DFT results

Bi$_2$Sr$_2$O$_7$ in #74, Ti substituting for Bi (site 1 of 2), 1-in-8 replacement / AM05 / calculated E$_{gap}$ (HOMO-LUMO): 0.162 eV
4H-SnS2 in P63mc, Ag substituting for Sn, 1 in 8 / rVV10 (remark: doubtful: the moment doesn't fit the electron count, so bands are partly filled on this k-mesh) / calculated E$_{gap}$ (HOMO-LUMO): 0.000 eV
SnSiGe$_2$ in #1, neutral Ge vacancy defect (site 3 of 8), 32-atom supercell / DFT-LDA / calculated E$_{gap}$ (HOMO-LUMO): 0.000 eV
In$_6$NP$_5$ in #156 / r²SCAN-L / calculated E$_{gap}$ (HOMO-LUMO): 0.000 eV
MoW$_2$SnS$_8$ in #187 / r²SCAN+rVV10 / calculated E$_{gap}$ (HOMO-LUMO): 0.084 eV
In7AlP4As4 in Cmm2, neutral In-on-As antisite (next to 1 Al and 3 In), 32-atom cell / r2SCAN meta-GGA / calculated E$_{gap}$ (HOMO-LUMO): 0.000 eV
Hg$_5$O$_4$Br$_2$ in #72 / DFT (PBEsol) / calculated E$_{gap}$ (HOMO-LUMO): 0.053 eV
Zn$_2$Hg$_2$Se$_3$Te in #115 / HSE06 hybrid DFT / calculated E$_{gap}$ (HOMO-LUMO): 0.564 eV
LaRbSiC$_4$N$_8$ in #82, neutral N vacancy defect (3-fold site), 30-atom supercell / DD-r²SCANH / calculated E$_{gap}$ (HOMO-LUMO): 3.184 eV / total spin moment m$_s$ of the cell: 1 Bohr magnetons / largest on-site spin moment: 0.234 Bohr magnetons
ε-indium monoselenide in #187, Ta substituting for Se (site 2 of 2), 1-in-16 replacement / rVV10 (remark: doubtful: the moment doesn't fit the electron count, so bands are partly filled on this k-mesh) / calculated E$_{gap}$ (HOMO-LUMO): 0.000 eV
TiIrP in P31m, Te substituting for P (9-fold site), 1 in 9 / DFT-LDA / calculated E$_{gap}$ (HOMO-LUMO): 0.000 eV
chalcopyrite CdGeAs2 in I-42d, Pb substituting for Ge, 1 in 8 / HSEsol / calculated E$_{gap}$ (HOMO-LUMO): 0.177 eV